First-principles data

Compound  Space group  System  Functional  net magnetization [μ_B/atom]
CuNiCl₄  Cmmm  on the lattice of CuFeCl4  LAK  0.33